1. amorphous HfO2 with 6.7 OH per nm², carrying the product of Ru(tmm)(CO)3 → Ru(tmm)(CO)2* + CO, H2 adsorbed, 1.19 nm² cell: transition-state theory on r²SCAN+rVV10 (remark: not checked against measurements; one patch of a glass that a learned potential made) Arrhenius parameter E_a of molecular desorption at 250 °C 0.04 eV, log10 of the pre-exponential factor for molecular desorption in s⁻¹ at 250 °C 13.0, log10 of the first-order rate constant for molecular desorption in s⁻¹ at 150 °C 12.5, log10 of the first-order rate constant for molecular desorption in s⁻¹ at 250 °C 12.6, log10 of the first-order rate constant for molecular desorption in s⁻¹ at 350 °C 12.7, log10 of the first-order rate constant for molecular desorption in s⁻¹ at 450 °C 12.7
2. bare (0001) face of ruthenium, bis(hexafluoroacetylacetonato)copper adsorbed on a full inhibitor layer of aniline (bound by aniline → C6H6N* + ½ H2; 1.9 per nm²), less one molecule per cell,, 1.57 nm² cell: transition-state theory on r²SCAN+rVV10 (remark: not checked against measurements; with estimated vibrations) Arrhenius parameter E_a of molecular desorption at 250 °C 3.97 eV, log10 of the pre-exponential factor for molecular desorption in s⁻¹ at 250 °C 21.3, log10 of the first-order rate constant for molecular desorption in s⁻¹ at 150 °C -26.0, log10 of the first-order rate constant for molecular desorption in s⁻¹ at 250 °C -16.9, log10 of the first-order rate constant for molecular desorption in s⁻¹ at 350 °C -10.8